elpasolite F₆K₂NaRh
functional: PBE
incompressibility: 41 GPa

A15 PtTa₃
functional: r2SCAN
incompressibility: 240 GPa

Cd₄CsSb₃ (space group P4/mmm)
functional: r2SCAN+rVV10
incompressibility: 27 GPa

zinc-blende CdTe (space group F-43m)
functional: r2SCAN+rVV10
incompressibility: 42 GPa
experimental value: bulk modulus = 44.5 GPa (zincblende)

Fe₄P₂Sc (space group P4₂/mnm), spin-unpolarized
functional: r2SCAN
incompressibility: 234 GPa

CaCeO₈V₂ (space group I4̄m2)
functional: r2SCAN
incompressibility: 119 GPa

BeB2C2 (space group Pnma)
functional: r2SCAN
incompressibility: 192 GPa

FeWZr (space group Cmcm)
functional: PBE
incompressibility: 183 GPa

KBCl₄ (potassium tetrachloroborate) (space group I4̄2m)
functional: r2SCAN
incompressibility: 11 GPa

cubic zirconium nitride
functional: r2SCAN
incompressibility: 264 GPa
experimental value: bulk modulus = 249 GPa (cubic rocksalt)

Li3Cu2Ag4Ga3 (space group I4/mmm)
functional: r2SCAN
incompressibility: 83 GPa

KAuI₂ (potassium diiodoaurate) (space group I4/mcm)
functional: r2SCAN+rVV10
incompressibility: 14 GPa

Co3NiB4 (space group Pmm2)
functional: r2SCAN
incompressibility: 308 GPa

cubic perovskite cesium calcium bromide (space group Pm3̄m)
functional: r2SCAN+rVV10
incompressibility: 24 GPa

TaNbCN (space group R3m), no spin
functional: r2SCAN
incompressibility: 319 GPa

CsAuCd2P2 (space group C2/m)
functional: r2SCAN+rVV10
incompressibility: 34 GPa

O₂PbTl₂ (space group Pna2₁)
functional: r2SCAN+rVV10
incompressibility: 24 GPa

Ir₂OsRu (space group R3̄)
functional: r2SCAN
incompressibility: 383 GPa

CuNi3O4 (space group Cmmm)
functional: r2SCAN
incompressibility: 200 GPa

Eu2BiO2 (space group I4/mmm)
functional: r2SCAN
incompressibility: 44 GPa

IrPt8 (space group R-3), no spin
functional: r2SCAN
incompressibility: 285 GPa

PbPd₅Te₂ (space group I4/mmm)
functional: r2SCAN
incompressibility: 35 GPa

L1₀-ordered AgAu
functional: r2SCAN
incompressibility: 128 GPa

Al₅Ni₇Ti₃ (space group R3m)
functional: PBE
incompressibility: 148 GPa